1. Be-doped, O-deficient anatase TiO2 (1 Be_Ti + 1 V_O in 8 f.u.), lowest-energy configuration found, zero stress, space group P1: HSE06 on r2SCAN+rVV10 geometries (remark: not checked against measurements) calculated band gap 4.11 eV
2. bare monoclinic HfO2(-111), Si atom (in SiH3; bonded to 3 H, and to O of the surface) of reacted SiH4 (split into SiH3 (on O) and H (on Hf)), coverage 0.76 per nm²: r2SCAN ΔSCF on r2SCAN+rVV10 geometries (remark: not checked against measurements; other products may be lower) core-level Si 2p3/2 binding-energy shift (relative to Si bonded to 4 H in gaseous SiH4) -1.26 eV, initial-state part of the Si 2p3/2 shift (relative to Si bonded to 4 H in gaseous SiH4) 0.21 eV, final-state (screening) part of the Si 2p3/2 shift (relative to Si bonded to 4 H in gaseous SiH4) -1.47 eV
3. the reaction CH2N* → CH2* + N* on Mo(110): rev-vdW-DF2 (remark: this method missed its lab check) activation barrier from the adsorbed reactant 0.96 eV
4. polar orthorhombic (Pca21) ZrO2 with Sc on 12.5% of the cation sites and Ta on 12.5% of the cation sites, fully relaxed Zr24Sc4Ta4O64 supercell, one special quasi-random structure: r2SCAN+rVV10 volume per cation site 33.32 Å³, mean polar displacement of the anions from their fluorite sites 0.285 Å
5. amorphous oxide of In and Ga in the atomic ratio 1:1, In atom (neighbours O at 2.04, 2.05 and 2.11 Å; nearest metal Ga at 3.02 Å; 1.97 Å from the defect) at an O vacancy holding one H (charge 0; as H on metal; the missing O was bonded to 3 Ga; nearest metals Ga at 1.8 Å, In at 2.0 Å, Ga at 2.7 Å, Ga at 3.3 Å and Ga at 3.4 Å): LAK on r2SCAN geometries (remark: a learned potential made the glass; this form is never the stable one in HSE06) net s spin on the atom (in its PAW sphere) 0.025 electrons, net p spin on the atom (in its PAW sphere) 0.061 electrons, net d spin on the atom (in its PAW sphere) 0.015 electrons
6. biaxially strained H-covered Si(001)-(2×1), ε = −1.5%, reaction Si2H6(g) + H* → SiH3* + SiH4(g) (exchange with a surface group; the molecule's Si atom gives one of its own H atoms to the leaving group, and takes the surface's) at a surface Si atom, slab model with a 2.29 nm² lateral cell: RPBE//r2SCAN+rVV10 (remark: not checked against measurements) activation barrier (from the adsorbed state) 1.53 eV, transition-state energy (relative to the separated reactants) 1.94 eV, reverse barrier (from the adsorbed products) 1.85 eV, overall barrier (largest rise from any state to a later one, desorption included) 1.94 eV
7. the gas-phase reaction RhH(CO)4 → RhH(CO)3 + CO: r2SCAN-D4//PBE0-D3(BJ) (remark: not checked against measurements) reaction enthalpy at 298 K 99.5 kJ/mol
8. the reaction Ta(NH2)Cl5* → TaCl5* + NH2* on N-terminated ε-TaN(10-11): rev-vdW-DF2 (remark: this method missed its lab check; further bonds break past the saddle) activation barrier from the adsorbed reactant 0.53 eV